Simulation summary

r2SCAN+rVV10 run on As1 Bi3 Te3 [P21/m, #11] finished: density = 7.70 g/cm³, energy above competing phases = 73 meV/atom, cohesive energy = 2.73 eV/atom
DFT (r2SCAN) run on Co1 Mo1 Ti4 [Cmmm, #65] finished: density = 6.14 g/cm³, energy above competing phases = 60 meV/atom, cohesive energy = 4.97 eV/atom, states at Fermi level = 0.59 per eV per atom
DFT (r2SCAN) run on Pt4 Si1 [Pbcm, #57] finished: density = 17.83 g/cm³, energy above competing phases = 132 meV/atom, cohesive energy = 5.83 eV/atom, states at Fermi level = 0.47 per eV per atom
DFT (r2SCAN) run on B2 Ca1 Ir3 [P6/mmm, #191] finished: density = 13.32 g/cm³, energy above competing phases = 10 meV/atom, cohesive energy = 6.62 eV/atom, states at Fermi level = 0.16 per eV per atom
DFT (r2SCAN) run on Mo1 N2 Ti1 [Pmmn, #59] finished: density = 7.39 g/cm³, energy above competing phases = 51 meV/atom, cohesive energy = 6.17 eV/atom, states at Fermi level = 0.17 per eV per atom
DFT (r2SCAN) run on Co1 Rh2 [Cm, #8] finished: density = 11.24 g/cm³, energy above competing phases = 40 meV/atom, cohesive energy = 5.18 eV/atom, states at Fermi level = 1.05 per eV per atom
DFT (r2SCAN) run on Ba1 F4 O1 Ti1 [Pbcm, #57] finished: density = 4.70 g/cm³, energy above competing phases = -25 meV/atom, cohesive energy = 5.78 eV/atom
DFT (r2SCAN) run on Hf3 Zn5 [Cmcm, #63] finished: density = 10.68 g/cm³, energy above competing phases = 34 meV/atom, cohesive energy = 3.57 eV/atom, states at Fermi level = 0.51 per eV per atom
DFT (r2SCAN) run on Mn1 Ni1 Rh1 Sn1 [F-43m, #216] finished: density = 9.50 g/cm³, energy above competing phases = 52 meV/atom, cohesive energy = 4.52 eV/atom, states at Fermi level = 0.83 per eV per atom
r2SCAN+rVV10 run on Ge1 N2 Sc3 [P63/mmc, #194] finished: density = 4.70 g/cm³, energy above competing phases = 47 meV/atom, cohesive energy = 6.14 eV/atom, states at Fermi level = 0.18 per eV per atom
DFT (r2SCAN) run on Nb1 O4 Sr2 [I4/mmm, #139] finished: density = 5.40 g/cm³, energy above competing phases = 28 meV/atom, cohesive energy = 6.10 eV/atom, states at Fermi level = 0.24 per eV per atom
DFT (r2SCAN) run on Ti3Sn [Pm-3m] finished: density = 5.91 g/cm³, energy above competing phases = 41 meV/atom, cohesive energy = 4.63 eV/atom, states at Fermi level = 0.84 per eV per atom [expt.: Ti3Sn (P63/mmc): density = 6 g/cm³]
DFT (PBEsol) run on B2 Cr5 P1 [I4/mcm, #140] finished: density = 6.76 g/cm³, energy above competing phases = -44 meV/atom, states at Fermi level = 1.02 per eV per atom
DFT (r2SCAN) run on Cl1 K3 O1 [Pnma, #62] finished: density = 2.10 g/cm³, energy above competing phases = 16 meV/atom, cohesive energy = 2.92 eV/atom
r2SCAN+U run on SrCaFe4O7 [Cc] finished: density = 4.36 g/cm³, energy above competing phases = 34 meV/atom
r2SCAN+rVV10 run on KCuSe2 [Pmmm] finished: density = 4.09 g/cm³, energy above competing phases = 57 meV/atom, cohesive energy = 3.26 eV/atom, states at Fermi level = 0.23 per eV per atom
r2SCAN+U run on Ga4 O9 V2 [P-3c1, #165] finished: density = 5.89 g/cm³, energy above competing phases = 41 meV/atom
revTPSS run on AcPt4Hg [F-43m] finished: density = 17.56 g/cm³, states at Fermi level = 0.30 per eV per atom
DFT (r2SCAN) run on Ba1 S4 Sn3 [Pm, #6] finished: density = 4.77 g/cm³, energy above competing phases = 43 meV/atom, cohesive energy = 3.91 eV/atom
r2SCAN+U run on CrVO3 [R3c] finished: density = 5.05 g/cm³, energy above competing phases = 8 meV/atom
DFT (r2SCAN) run on Hf1 O4 V1 [P2/c, #13] finished: density = 7.92 g/cm³, energy above competing phases = 25 meV/atom, cohesive energy = 6.93 eV/atom
r2SCAN+U run on perovskite HoVO3 finished: density = 7.91 g/cm³
DFT (r2SCAN) run on Pd1 Si2 [Fm-3m, #225] finished: density = 5.63 g/cm³, energy above competing phases = 196 meV/atom, cohesive energy = 4.62 eV/atom, states at Fermi level = 0.28 per eV per atom
DFT (r2SCAN) run on C1 Sc3 Zn1 [Imma, #74] finished: density = 3.94 g/cm³, energy above competing phases = -17 meV/atom, cohesive energy = 4.76 eV/atom, states at Fermi level = 0.85 per eV per atom
r2SCAN+rVV10 run on Hg1 O6 Pt1 Te1 [P-31c, #163] finished: density = 8.91 g/cm³, energy above competing phases = -21 meV/atom, cohesive energy = 3.78 eV/atom
DFT (r2SCAN) run on Rh1 Sc1 Se1 [F-43m, #216] finished: density = 6.81 g/cm³, energy above competing phases = 213 meV/atom, cohesive energy = 5.17 eV/atom, states at Fermi level = 0.01 per eV per atom
r2SCAN+rVV10 run on N3 Na1 Si2 [Cmc21, #36] finished: density = 3.20 g/cm³, energy above competing phases = -137 meV/atom, cohesive energy = 5.47 eV/atom
DFT (r2SCAN) run on H5 Ti4 [P-42m, #111] finished: density = 4.03 g/cm³, energy above competing phases = 10 meV/atom, cohesive energy = 3.83 eV/atom, states at Fermi level = 0.51 per eV per atom
DFT (r2SCAN) run on CaAgAs [P-62m] finished: density = 5.78 g/cm³, energy above competing phases = -44 meV/atom, cohesive energy = 3.51 eV/atom, states at Fermi level = 0.00 per eV per atom
r2SCAN+rVV10 run on Ba1 Cd1 S2 [Pmc21, #26] finished: density = 4.76 g/cm³, energy above competing phases = 49 meV/atom, cohesive energy = 4.03 eV/atom
r2SCAN+rVV10 run on Ac1 Na1 S2 [R-3m, #166] finished: density = 4.84 g/cm³, energy above competing phases = 6 meV/atom, cohesive energy = 4.89 eV/atom
DFT (r2SCAN) run on Cd4Te2SeS [I-42m] finished: density = 5.47 g/cm³, energy above competing phases = 27 meV/atom, cohesive energy = 2.44 eV/atom